{"formula": "substitutional P on the Si site with added H near the SiO₂/4H-SiC{0001} interface", "case": "3.2 Å into the 4H-SiC from interface 1, the Si face, (0001), of 4H-SiC against SiO2", "xc": "HSE06", "remark": "one site in one model; a metastable level; this method missed its lab check", "position of the +1/0 charge transition level relative to the valence-band maximum of 4H-SiC [eV]": 1.32}